isolated neutral Rh–Tl atom pair, lowest electronic state found, relative to the separate atoms by scalar-relativistic ωB97M-V (remark: not checked against measurements) => energy relative to the separated atoms at R = 0.4 Å 8154.1 eV, energy relative to the separated atoms at R = 0.45 Å 5686.4 eV, energy relative to the separated atoms at R = 0.5 Å 4085.7 eV, energy relative to the separated atoms at R = 0.6 Å 2262.2 eV, energy relative to the separated atoms at R = 0.7 Å 1306.2 eV, energy relative to the separated atoms at R = 0.8 Å 769.1 eV
isolated neutral P–Ti atom pair, lowest electronic state found, relative to the separate atoms by scalar-relativistic LDA (remark: not checked against measurements) => energy relative to the separated atoms at R = 0.45 Å 974.5 eV, energy relative to the separated atoms at R = 0.5 Å 727.3 eV, energy relative to the separated atoms at R = 0.6 Å 435.0 eV, energy relative to the separated atoms at R = 0.7 Å 279.5 eV, energy relative to the separated atoms at R = 0.8 Å 179.3 eV, energy relative to the separated atoms at R = 0.9 Å 109.7 eV
isolated neutral K–Hf atom pair, lowest electronic state found, relative to the separate atoms by scalar-relativistic LDA (remark: not checked against measurements; lacks spin-orbit coupling, which matters here) => energy relative to the separated atoms at R = 1 Å 139.4 eV, energy relative to the separated atoms at R = 1.1 Å 91.10 eV, energy relative to the separated atoms at R = 1.2 Å 60.71 eV, energy relative to the separated atoms at R = 1.3 Å 40.95 eV, energy relative to the separated atoms at R = 1.4 Å 27.86 eV, energy relative to the separated atoms at R = 1.5 Å 18.79 eV
isolated neutral Cl–Ni atom pair, lowest electronic state found, relative to the separate atoms by scalar-relativistic MP2 (remark: not checked against measurements) => energy relative to the separated atoms at R = 0.2 Å 9028.9 eV, energy relative to the separated atoms at R = 0.25 Å 5638.2 eV, energy relative to the separated atoms at R = 0.3 Å 3668.3 eV, energy relative to the separated atoms at R = 0.35 Å 2454.9 eV, energy relative to the separated atoms at R = 0.4 Å 1703.3 eV, energy relative to the separated atoms at R = 0.45 Å 1226.1 eV
isolated neutral Be–Sc atom pair, lowest electronic state found, relative to the separate atoms by scalar-relativistic r2SCAN (remark: not checked against measurements) => energy relative to the separated atoms at R = 0.07 Å 10722.8 eV, energy relative to the separated atoms at R = 0.1 Å 6350.8 eV, energy relative to the separated atoms at R = 0.125 Å 4479.0 eV, energy relative to the separated atoms at R = 0.15 Å 3326.0 eV, energy relative to the separated atoms at R = 0.2 Å 2011.0 eV, energy relative to the separated atoms at R = 0.25 Å 1294.2 eV
isolated neutral Zr–Ba atom pair, lowest electronic state found, relative to the separate atoms by scalar-relativistic PBE0 (remark: not checked against measurements) => energy relative to the separated atoms at R = 0.35 Å 8502.8 eV, energy relative to the separated atoms at R = 0.4 Å 5841.3 eV, energy relative to the separated atoms at R = 0.45 Å 4199.0 eV, energy relative to the separated atoms at R = 0.5 Å 3119.7 eV, energy relative to the separated atoms at R = 0.6 Å 1791.6 eV, energy relative to the separated atoms at R = 0.7 Å 1044.5 eV
isolated neutral Ne–V atom pair, lowest electronic state found, relative to the separate atoms by scalar-relativistic ωB97M-V (remark: not checked against measurements) => energy relative to the separated atoms at R = 0.125 Å 11305.1 eV, energy relative to the separated atoms at R = 0.15 Å 8221.3 eV, energy relative to the separated atoms at R = 0.2 Å 4708.2 eV, energy relative to the separated atoms at R = 0.25 Å 2932.6 eV, energy relative to the separated atoms at R = 0.3 Å 1963.8 eV, energy relative to the separated atoms at R = 0.35 Å 1390.0 eV
isolated neutral Sr–Cd atom pair, lowest electronic state found, relative to the separate atoms by scalar-relativistic ωB97M-V (remark: not checked against measurements) => energy relative to the separated atoms at R = 2.2 Å 4.335 eV, energy relative to the separated atoms at R = 2.4 Å 2.701 eV, energy relative to the separated atoms at R = 2.6 Å 1.576 eV, energy relative to the separated atoms at R = 2.8 Å 0.883 eV, energy relative to the separated atoms at R = 3 Å 0.462 eV, energy relative to the separated atoms at R = 3.25 Å 0.168 eV